Computed values

According to GGA-PBE, SnS2 (I-42d) ((001) biaxial strain, ε = +1.2%) has a strain along the (001) plane normal of -1.284 %.
According to GGA-PBEsol, H4Pb2CuO4Cl2 (P4mm) ((001) biaxial strain, ε = +1%) has a strain along the (001) plane normal of -0.749 %.
At the GGA-PBEsol level, ordered Sn0.25Si0.25Ge0.5 (I-42d) ((001) biaxial strain, ε = -1%) shows a strain along the (001) plane normal of 0.848 %.
According to GGA-PBEsol, tetragonal SrTiO3 ((001) biaxial strain, ε = +1.5%) has a strain along the (001) plane normal of -0.968 %.
At the GGA-PBEsol level, CoFe3 (P4/mmm) (-1.5% biaxial strain in the (001) plane) shows a strain along the (001) plane normal of 1.784 %.
At the GGA-PBEsol level, LaB12Pb (P4/mmm) (+2% biaxial strain in the (001) plane) shows a strain along the (001) plane normal of -0.318 %.
At the GGA-PBEsol level, β-MnO2 (P42/mnm) ((001) biaxial strain, ε = +1.2%) shows a strain along the (001) plane normal of -0.826 %.
At the GGA-PBE level, ordered Ga0.2Al0.8P (I-4m2) ((001) biaxial strain, ε = +1%) shows a strain along the (001) plane normal of -0.962 %.
At the GGA-PBE level, MoGeSi (I4mm) ((001) biaxial strain, ε = +1%) shows a strain along the (001) plane normal of -0.403 %.
According to GGA-PBEsol, Pt2ZnAg (P4/mmm) ((001) biaxial strain, ε = -1%) has a strain along the (001) plane normal of 1.406 %.
At the GGA-PBEsol level, ScSbGe2Te2 (P4mm) ((001) biaxial strain, ε = -1%) shows a strain along the (001) plane normal of 0.979 %.
At the GGA-PBEsol level, TiPd2Zn (P4/mmm) (+1% biaxial strain in the (001) plane) shows a strain along the (001) plane normal of -0.895 %.
According to GGA-PBEsol, tetragonal perovskite SrHfO3 ((001) biaxial strain, ε = -1.5%) has a strain along the (001) plane normal of 0.765 %.
According to GGA-PBE, HfZrTiSiO8 (I-4m2) (-0.8% biaxial strain in the (001) plane) has a strain along the (001) plane normal of 0.554 %.
At the GGA-PBE level, CuAu-type In0.5Ga0.5P ((001) biaxial strain, ε = +3%) shows a strain along the (001) plane normal of -2.864 %.
According to r²SCAN, CrOsO6 (P4/mbm) ((001) biaxial strain, ε = +0.5%) has a strain along the (001) plane normal of -0.045 %.
According to GGA-PBE, NaMgSb (P4/nmm) (-1.2% biaxial strain in the (001) plane) has a strain along the (001) plane normal of 0.714 %.
According to GGA-PBEsol, CdGa2GeN4 (I-4) ((001) biaxial strain, ε = +1.5%) has a strain along the (001) plane normal of -1.725 %.
According to GGA-PBE, AuGaTe2 (P4/nmm) ((001) biaxial strain, ε = -1.5%) has a strain along the (001) plane normal of 0.893 %.
According to GGA-PBE, TiCo2Al (P4/mmm) ((001) biaxial strain, ε = +1%) (remark: doubtful) has a strain along the (001) plane normal of -1.075 %.
According to GGA-PBE, Ga4SbAs2P (P-42m) ((001) biaxial strain, ε = +3%) has a strain along the (001) plane normal of -2.574 %.
According to GGA-PBE, ordered Hf0.25Ti0.75N (P4/mmm) ((001) biaxial strain, ε = +1%) has a strain along the (001) plane normal of -0.400 %.
At the GGA-PBE level, ordered In0.75Ga0.25Te (I422) ((001) biaxial strain, ε = +4.5%) shows a strain along the (001) plane normal of -1.860 %.
According to GGA-PBE, Ru2Co2Cu3Al7 (P4mm) (+2.4% biaxial strain in the (001) plane) has a strain along the (001) plane normal of -3.042 %.
According to GGA-PBEsol, BaSrZr2O6 (P4/mmm) ((001) biaxial strain, ε = +2%) has a strain along the (001) plane normal of -0.890 %.
At the GGA-PBEsol level, ordered Ge0.5Si0.5O2 (P-421m) ((001) biaxial strain, ε = +2.4%) shows a strain along the (001) plane normal of -1.246 %.
At the GGA-PBE level, PdSe (P42/m) ((001) biaxial strain, ε = -3%) shows a strain along the (001) plane normal of 3.203 %.
At the LDA level, KBaTi2O6 (P4/mmm) ((001) biaxial strain, ε = +1.6%) shows a strain along the (001) plane normal of -1.050 %.
At the GGA-PBE level, TaW6 (I4/mmm) ((001) biaxial strain, ε = -1.5%) shows a strain along the (001) plane normal of 1.252 %.
According to LDA, ordered Zr0.5Ti0.5Se2 (I-4m2) ((001) biaxial strain, ε = +3%) has a strain along the (001) plane normal of -2.166 %.
At the GGA-PBE level, Na2MnZnSb2 (P-4m2) ((001) biaxial strain, ε = +1%) shows a strain along the (001) plane normal of -0.701 %.
At the GGA-PBEsol level, PbZrO3 (P4mm) ((001) biaxial strain, ε = +2%) shows a strain along the (001) plane normal of -1.735 %.